With harmonic transition-state theory on rev-vdW-DF2, we obtain for the reaction MoCl4* + B* → MoCl3* + BCl* on Mo(321) precovered with 16.2 B per nm² (1.11 nm² cell) (remark: this method missed its lab check on clean surfaces' barriers; a pose with a barely broken bond is lower; an adsorbed state may be short-lived; it may split as it lands; the search may have missed a lower arrangement of the layer; only an estimate, as no saddle converged; may be too fast, as any rise to the separated fragments isn't counted) a base-10 logarithm of the per-site forward rate constant in s⁻¹ at 200 °C and unit coverages of 13.0, a base-10 logarithm of the per-site forward rate constant in s⁻¹ at 300 °C and unit coverages of 13.1 and a base-10 logarithm of the per-site forward rate constant in s⁻¹ at 400 °C and unit coverages of 13.1.

With DD-PBE0 on HSE06 geometries, we obtain for gallium substituting for phosphorus in zinc-blende InP (charge -1, spin 1/2, about C1 symmetry, nucleus: In with 3 P at 2.55 to 2.58 Å and 1 Ga at 2.68 Å, 2.68 Å from the atom with the most spin) (remark: the isotropic part lacks core polarization) a ¹¹⁵In isotropic hyperfine constant of 887 MHz and an anisotropic ¹¹⁵In hyperfine interaction constant b (A∥ = a + 2b) of 95.3 MHz.

Calculations on AlI3* → AlI2* + I* on Cl-precovered Al/Co-terminated CoAl(110) (6.6 Cl/nm²) (0.91 nm² of surface per periodic cell) with r2SCAN+rVV10//rev-vdW-DF2 (remark: the same calculation in rev-vdW-DF2 missed its lab check on clean surfaces' barriers; the saddle has no imaginary mode on a rigid slab; the layer rearranges into a higher form than its reference, and a lower one may exist; the slab's lower magnetic state isn't used; it binds differently on the clean surface) yield a transition-state energy relative to that on the clean surface, both referenced to the gas phase of 2.92 eV.

With HISS, we obtain for Te on Si's site next to interstitial C in diamond cubic Si (Fd-3m) (net spin 1 μB at charge +1 and 0 μB at charge 0) (remark: from an extrapolated curve; such barriers missed their lab check, and real ones can be far lower) a classical h⁺ capture barrier (CCD curve crossing, q_initial = 0) of 1.56 eV.

Calculations on fluorine in an interstitial position in baddeleyite-type HfO2 (1E20 defects/cc, defect charge -1, free-carrier scattering off) with PBEsol (partly with r2SCAN force constants) + T-matrix and Boltzmann transport (remark: the same calculation in r2SCAN missed its lab check on dopants that give free carriers; the defect's scattering is probably a little low; the host's anharmonic force constants fit less well than usual) yield a mean phonon-defect scattering rate τ⁻¹ at 1.5 THz from the force-constant perturbation VK alone of 9.3 ns⁻¹, a mean phonon-defect scattering rate τ⁻¹ at 2 THz from the force-constant perturbation VK alone of 43 ns⁻¹, a mean phonon-defect scattering rate τ⁻¹ at 3 THz from the force-constant perturbation VK alone of 44 ns⁻¹, a mean phonon-defect scattering rate τ⁻¹ at 4 THz from the force-constant perturbation VK alone of 48 ns⁻¹, a mean phonon-defect scattering rate τ⁻¹ at 6 THz from the force-constant perturbation VK alone of 86 ns⁻¹ and a mean phonon-defect scattering rate τ⁻¹ at 8 THz from the force-constant perturbation VK alone of 110 ns⁻¹.

With r²SCAN, we obtain for an In atom (with a share of the trapped electrons; neighbours O at 2.19, 2.20, 2.23, 2.27 and 2.29 Å; nearest metal In at 2.83 Å; 2.08 Å from the defect) at an O vacancy holding one H (charge -1; as H on metal; the missing O was bonded to 2 In and 2 Ga; nearest metals In at 1.8 Å, Ga at 2.0 Å, In at 2.1 Å, Ga at 2.5 Å and Ga at 3.7 Å) in amorphous oxide of In and Ga in the atomic ratio 1:2 (remark: not checked against measurements; a learned potential made the glass; metals trap two of the electrons, and in HSE06 such forms are almost never as stable as charge +1; without the cell's charged background, about 0.2 eV higher per unit of positive charge; with the core hole its sign may differ) an In 1s BE shift (initial state only) vs. mean In BE of the defect-free film of -0.10 eV and a change in the atom's initial-state In 1s binding energy on introducing the defect of 0.17 eV.

Calculations on an O atom (in C5H7O2; bonded to C, and to Al of the surface; accepting an H bond from O; one of 2 alike) of reacted acetylacetone (enol) (split into C5H7O2 (on Al) and H (on O)) on pristine α-Al2O3(1-102) (at a coverage of 0.82/nm²) with r2SCAN+rVV10 (remark: other products may be lower) yield a bond distance R(O–C) of 1.29 Å, a d(O–Al_surf) of 1.85 Å, an accepted H-bond length (H···acceptor, O donor) of 2.09 Å and a z − z(top heavy atom of the adsorbate-free surface) of 1.5 Å.

With HSE06 on r2SCAN geometries, we obtain for a Ga atom (neighbours O at 1.84, 1.87 and 1.92 Å; H at 1.54 Å; nearest metal Ga at 3.06 Å; 1.54 Å from the defect) at an O vacancy holding two H (charge 0; as two H on metals; the missing O was bonded to 1 Ga and 3 Zn; nearest metals Zn at 2.0 Å, Ga at 2.2 Å, Zn at 2.3 Å, Zn at 2.3 Å and Ga at 3.3 Å) in amorphous oxide of Ga and Zn in the atomic ratio 1:2 (remark: such values missed their lab check; a learned potential made the glass) a ⁷¹Ga NMR quadrupolar coupling parameter C_Q of -21.0 MHz and a quadrupolar asymmetry of 0.70.